compound & system & functional & result \\
\hline
the gas-phase protolysis Cu(Me-amd) + HCOOH → Cu(HCOO) + HMe-amd & HMe-amd: N,N'-dimethylacetamidine, Me-amd: N,N'-dimethylacetamidinate & ωB97X-D3(BJ) & newly formed Cu–O bond distance in product 1 2.08 Å; Cu–O Mayer bond order in the first product (new bond) 0.78; Hirshfeld charge q(Cu) in the first product 0.48 e; d(H–N) of the new bond in the second product 1.00 Å; second-product Mayer bond order for the newly created H–N bond 0.97 \\
gas-phase protolysis Cu(iPr-amd) + HCOOH → Cu(HCOO) + HiPr-amd & HiPr-amd: N,N'-diisopropylacetamidine, iPr-amd: N,N'-diisopropylacetamidinate & ωB97X-D3(BJ) & newly formed Cu–O bond distance in product 1 2.08 Å; Cu–O Mayer bond order in the first product (new bond) 0.78; Hirshfeld charge q(Cu) in the first product 0.48 e; d(H–N) of the new bond in the second product 1.01 Å; second-product Mayer bond order for the newly created H–N bond 0.98 \\
product complex of the gas-phase ligand exchange Cu(acac)2 + BH3 → CuH(acac) + BH2OC(CH3)(CHC(CH3)(O)) & doublet; acac: acetylacetonate & ωB97X-D3(BJ) & d(Cu–O) for the bond broken by the reaction 3.21 Å; Mayer bond order of the Cu–O bond broken in the reaction 0.00; d(B–H) for the bond broken by the reaction 3.26 Å; Mayer bond order of the B–H bond broken in the reaction 0.00; Cu-H bond distance (bond that forms during the reaction) 1.52 Å; copper-hydrogen bond order from Mayer analysis for the bond that the reaction forms 0.91 \\
the transition state of the gas-phase silylation Cu(acac)2 + Si2H6 → Cu(SiH3)(acac) + SiH3OC(CH3)(CHC(CH3)(O)) & doublet path; acac: acetylacetonate & ωB97X-D3(BJ) & d(Cu–O) of the breaking bond 2.06 Å; Mayer bond order (MBO) of the Cu–O bond being broken 0.57; length of the breaking Si–Si bond 2.55 Å; breaking Si···Si Mayer bond order 0.56; r(Cu–Si) for the bond being formed 2.47 Å; Mayer bond order of the forming Cu-Si bond 0.51 \\
the transition state of the gas-phase silylation Cu(dmap)2 + SiH4 → Cu(SiH3)(dmap) + Hdmap & doublet path; Hdmap: 1-dimethylamino-2-propanol, dmap: 1-dimethylamino-2-propoxide & ωB97X-D3(BJ) & d(Cu–O) of the breaking bond 2.02 Å; Mayer bond order (MBO) of the Cu–O bond being broken 0.91; d(H–Si) of the breaking bond 1.96 Å; Mayer bond order (MBO) of the H–Si bond being broken 0.56; r(Cu–Si) for the bond being formed 3.08 Å; Mayer bond order of the forming Cu-Si bond 0.14 \\
gaseous Cu(hfac)(vtms) & hfac: hexafluoroacetylacetonato, vtms: vinyltrimethylsilane & PBE0-D3(BJ) & Cu-O bond distance, center to ligand 1.941 Å; shortest Cu-C bond in the coordination sphere of the central atom 1.976 Å; d_max(Cu-C), center to ligand 1.983 Å; IAO charge on the central Cu 0.91 e; Bader partial charge on the Cu centre 0.77 e \\